First-principles data

Within LDA, monoclinic (P21/c) HfO2 (clamped to the polar phase's (001) plane at +1% biaxial strain, in its own lowest orientation) (remark: not checked against measurements) is found to have an energy above the polar Pca2_1 film of -49.4 meV per formula unit. Within r2SCAN+rVV10, Y-doped monoclinic ZrO2 (P21/c) with Y on 6.25% of cation sites and charge-compensating vacancies on 1.56% of O sites (clamped to the polar phase's (111) plane at +2% biaxial strain, in its own lowest orientation, one quasi-random Zr30Y2O63 cell) (remark: not checked against measurements) is found to have an energy above the polar Pca2_1 film of 0.4 meV per formula unit. monoclinic (P21/c) ZrO2 (clamped to the polar phase's (001) plane at -2% biaxial strain, in its own lowest orientation) was studied in PBEsol (remark: not checked against measurements), where its energy above the polar Pca2_1 film equals -42.6 meV per formula unit. non-polar orthorhombic (Pbcn) Hf0.5Zr0.5O2 (clamped to the polar phase's (111) plane at +3% biaxial strain, in its own lowest orientation, one quasi-random Hf16Zr16O64 cell) was studied in HSE06 on r2SCAN+rVV10 geometries (remark: not checked against measurements), where its energy above the polar Pca2_1 film equals -7.0 meV per formula unit. Within r²SCAN, monoclinic ZrO2, space group P21/c, with Ti substituted on 6.25% of the cation sublattice (clamped to the polar phase's (111) plane at -2% biaxial strain, in its own lowest orientation, one quasi-random Zr30Ti2O64 cell) (remark: not checked against measurements; the monoclinic phase is strongly distorted) is found to have an energy above the polar Pca2_1 film of -22.1 meV per formula unit. Ca-doped monoclinic Hf0.5Zr0.5O2 (P21/c) with Ca on 3.12% of cation sites and charge-compensating vacancies on 1.56% of O sites (clamped to the polar phase's (001) plane at -2% biaxial strain, in its own lowest orientation, one quasi-random Zr16Hf15CaO63 cell) was studied in PBEsol (remark: not checked against measurements), where its energy above the polar Pca2_1 film equals -35.8 meV per formula unit. Within r2SCAN+rVV10, antipolar orthorhombic (Pbca) ZrO2 with Y on 6.25% of the cation sites and Ta on 6.25% of the cation sites (clamped to the polar phase's (001) plane at 0% biaxial strain, in its own lowest orientation, one quasi-random Zr28Y2Ta2O64 cell) (remark: not checked against measurements) is found to have an energy above the polar Pca2_1 film of -13.4 meV per formula unit. Within LDA, antipolar orthorhombic (Pbca) ZrO2 with Sc on 6.25% of the cation sites and compensating vacancies on 1.56% of the O sites (clamped to the polar phase's (111) plane at -1% biaxial strain, in its own lowest orientation, one quasi-random Zr30Sc2O63 cell) (remark: not checked against measurements) is found to have an energy above the polar Pca2_1 film of -11.8 meV per formula unit. t-Hf0.5Zr0.5O2:Ga (P42/nmc) with 6.25% Ga on the cation sublattice and 1.56% charge-compensating V_O on the O sublattice (clamped to the polar phase's (001) plane at 0% biaxial strain, in its own lowest orientation, one quasi-random Hf15Zr15Ga2O63 cell) was studied in PBEsol (remark: the same calculation in r2SCAN+rVV10 missed its lab check; the tetragonal cell is distorted, and is tetragonal only on average), where its energy above the polar Pca2_1 film equals 16.2 meV per formula unit. Hf0.5Zr0.5O2 (polar orthorhombic Pca2₁) doped with Al on 6.25% of the cation sublattice and charge-balanced by vacancies on 1.56% of O sites (clamped to the polar phase's (001) plane at -2% biaxial strain, in its own lowest orientation, one quasi-random Hf15Zr15Al2O63 cell) was studied in r²SCAN (remark: not checked against measurements), where its energy above the polar Pca2_1 film equals -16.7 meV per formula unit. Within PBEsol, ZrO2 (polar orthorhombic Pca2₁) doped with Sr on 3.12% of the cation sublattice and charge-balanced by vacancies on 1.56% of O sites (clamped to the polar phase's (001) plane at +3% biaxial strain, in its own lowest orientation, one quasi-random Zr31SrO63 cell) (remark: not checked against measurements) is found to have an energy above the polar Pca2_1 film of -22.6 meV per formula unit. Within HSE06 on r2SCAN+rVV10 geometries, t-HfO2:Ba (P42/nmc) with 3.12% Ba on the cation sublattice and 1.56% charge-compensating V_O on the O sublattice (clamped to the polar phase's (111) plane at -1% biaxial strain, in its own lowest orientation, one quasi-random Hf31BaO63 cell) (remark: the same calculation in r2SCAN+rVV10 missed its lab check; the tetragonal cell is distorted, and is tetragonal only on average) is found to have an energy above the polar Pca2_1 film of 43.9 meV per formula unit. Within r2SCAN+rVV10, Gd-doped monoclinic Hf0.5Zr0.5O2 (P21/c) with Gd on 6.25% of cation sites and charge-compensating vacancies on 1.56% of O sites (clamped to the polar phase's (001) plane at 0% biaxial strain, in its own lowest orientation, one quasi-random Hf15Zr15Gd2O63 cell) (remark: not checked against measurements) is found to have an energy above the polar Pca2_1 film of -16.1 meV per formula unit. Within HSE06 on r2SCAN+rVV10 geometries, t-phase ZrO2 (space group P42/nmc) with 6.25 cation% Ge (clamped to the polar phase's (001) plane at -3% biaxial strain, in its own lowest orientation, one quasi-random Zr30Ge2O64 cell) (remark: the same calculation in r2SCAN+rVV10 missed its lab check) is found to have an energy above the polar Pca2_1 film of -47.1 meV per formula unit. Within HSE06 on r2SCAN+rVV10 geometries, ZrO2 (polar orthorhombic Pca2₁) doped with Ca on 3.12% of the cation sublattice and charge-balanced by vacancies on 1.56% of O sites (clamped to the polar phase's (001) plane at +2% biaxial strain, in its own lowest orientation, one quasi-random Zr31CaO63 cell) (remark: not checked against measurements) is found to have an energy above the polar Pca2_1 film of -15.1 meV per formula unit. HfO2 (polar orthorhombic Pca2₁) doped with Ca on 3.12% of the cation sublattice and charge-balanced by vacancies on 1.56% of O sites (clamped to the polar phase's (001) plane at -1% biaxial strain, in its own lowest orientation, one quasi-random Hf31CaO63 cell) was studied in r2SCAN+rVV10 (remark: not checked against measurements), where its energy above the polar Pca2_1 film equals 0.0 meV per formula unit. Within LDA, Mg-doped monoclinic HfO2 (P21/c) with Mg on 3.12% of cation sites and charge-compensating vacancies on 1.56% of O sites (clamped to the polar phase's (001) plane at +1% biaxial strain, in its own lowest orientation, one quasi-random Hf31MgO63 cell) (remark: not checked against measurements) is found to have an energy above the polar Pca2_1 film of -49.1 meV per formula unit. monoclinic (P21/c) Hf0.5Zr0.5O2 with Ge on 6.25% of the cation sites (clamped to the polar phase's (111) plane at 0% biaxial strain, in its own lowest orientation, one quasi-random Hf15Zr15Ge2O64 cell) was studied in r2SCAN+rVV10 (remark: not checked against measurements; the monoclinic phase is strongly distorted), where its energy above the polar Pca2_1 film equals 18.8 meV per formula unit. Within HSE06 on r2SCAN+rVV10 geometries, Ti-substituted Pca2₁ Hf0.5Zr0.5O2, 6.25% of cation sites (clamped to the polar phase's (001) plane at +1% biaxial strain, in its own lowest orientation, one quasi-random Hf15Zr15Ti2O64 cell) (remark: not checked against measurements) is found to have an energy above the polar Pca2_1 film of -3.6 meV per formula unit. Within r²SCAN, Y-doped antipolar orthorhombic Pbca Hf0.5Zr0.5O2 with 6.25% Y on the cation sites and 1.56% charge-compensating O vacancies on the O sites (clamped to the polar phase's (001) plane at -2% biaxial strain, in its own lowest orientation, one quasi-random Hf15Zr15Y2O63 cell) (remark: not checked against measurements) is found to have an energy above the polar Pca2_1 film of -38.6 meV per formula unit. antipolar o-Hf0.5Zr0.5O2 (Pbca) with Ce substituted at 6.25% of the cation sites (clamped to the polar phase's (001) plane at -1% biaxial strain, in its own lowest orientation, one quasi-random Hf15Zr15Ce2O64 cell) was studied in HSE06 on r2SCAN+rVV10 geometries (remark: not checked against measurements), where its energy above the polar Pca2_1 film equals -12.9 meV per formula unit. Gd-doped antipolar orthorhombic Pbca ZrO2 with 6.25% Gd on the cation sites and 1.56% charge-compensating O vacancies on the O sites (clamped to the polar phase's (111) plane at +2% biaxial strain, in its own lowest orientation, one quasi-random Zr30Gd2O63 cell) was studied in r²SCAN (remark: not checked against measurements), where its energy above the polar Pca2_1 film equals -1.0 meV per formula unit. Within PBEsol, Mg-doped monoclinic Hf0.5Zr0.5O2 (P21/c) with Mg on 3.12% of cation sites and charge-compensating vacancies on 1.56% of O sites (clamped to the polar phase's (001) plane at 0% biaxial strain, in its own lowest orientation, one quasi-random Zr16Hf15MgO63 cell) (remark: not checked against measurements) is found to have an energy above the polar Pca2_1 film of -48.0 meV per formula unit. Within HSE06 on r2SCAN+rVV10 geometries, antipolar o-Hf0.5Zr0.5O2 (Pbca) with Si substituted at 6.25% of the cation sites (clamped to the polar phase's (001) plane at -3% biaxial strain, in its own lowest orientation, one quasi-random Hf15Zr15Si2O64 cell) (remark: not checked against measurements) is found to have an energy above the polar Pca2_1 film of -16.6 meV per formula unit. La-doped antipolar orthorhombic Pbca Hf0.5Zr0.5O2 with 6.25% La on the cation sites and 1.56% charge-compensating O vacancies on the O sites (clamped to the polar phase's (111) plane at -3% biaxial strain, in its own lowest orientation, one quasi-random Hf15Zr15La2O63 cell) was studied in r2SCAN+rVV10 (remark: not checked against measurements), where its energy above the polar Pca2_1 film equals -3.8 meV per formula unit. Within r²SCAN, HfO2 (polar orthorhombic Pca2₁) doped with Sr on 3.12% of the cation sublattice and charge-balanced by vacancies on 1.56% of O sites (clamped to the polar phase's (111) plane at -1% biaxial strain, in its own lowest orientation, one quasi-random Hf31SrO63 cell) (remark: not checked against measurements) is found to have an energy above the polar Pca2_1 film of 0.0 meV per formula unit. Within PBEsol, Sc-doped monoclinic Hf0.5Zr0.5O2 (P21/c) with Sc on 6.25% of cation sites and charge-compensating vacancies on 1.56% of O sites (clamped to the polar phase's (001) plane at 0% biaxial strain, in its own lowest orientation, one quasi-random Hf15Zr15Sc2O63 cell) (remark: not checked against measurements) is found to have an energy above the polar Pca2_1 film of -48.5 meV per formula unit. Within r2SCAN+rVV10, t-ZrO2:Al (P42/nmc) with 6.25% Al on the cation sublattice and 1.56% charge-compensating V_O on the O sublattice (clamped to the polar phase's (111) plane at +2% biaxial strain, in its own lowest orientation, one quasi-random Zr30Al2O63 cell) (remark: this method missed its lab check; the polar phase is strongly distorted; the tetragonal cell is distorted, and is tetragonal only on average) is found to have an energy above the polar Pca2_1 film of -0.2 meV per formula unit. Within PBEsol, t-HfO2:Al (P42/nmc) with 6.25% Al on the cation sublattice and 1.56% charge-compensating V_O on the O sublattice (clamped to the polar phase's (111) plane at -1% biaxial strain, in its own lowest orientation, one quasi-random Hf30Al2O63 cell) (remark: the same calculation in r2SCAN+rVV10 missed its lab check; the tetragonal cell is distorted, and is tetragonal only on average) is found to have an energy above the polar Pca2_1 film of 12.6 meV per formula unit. Within r²SCAN, monoclinic HfO2, space group P21/c, with Si substituted on 6.25% of the cation sublattice (clamped to the polar phase's (111) plane at -1% biaxial strain, in its own lowest orientation, one quasi-random Hf30Si2O64 cell) (remark: not checked against measurements; the monoclinic phase is strongly distorted) is found to have an energy above the polar Pca2_1 film of -26.8 meV per formula unit. Within r²SCAN, HfO2, orthorhombic Pbca, antipolar, V_O site fraction 1.56%, uncompensated (clamped to the polar phase's (111) plane at +2% biaxial strain, in its own lowest orientation, Hf32O63 cell) (remark: not checked against measurements) is found to have an energy above the polar Pca2_1 film of -4.8 meV per formula unit. Within r²SCAN, monoclinic ZrO2, space group P21/c, with Ce substituted on 6.25% of the cation sublattice (clamped to the polar phase's (001) plane at 0% biaxial strain, in its own lowest orientation, one quasi-random Zr30Ce2O64 cell) (remark: not checked against measurements) is found to have an energy above the polar Pca2_1 film of -29.8 meV per formula unit.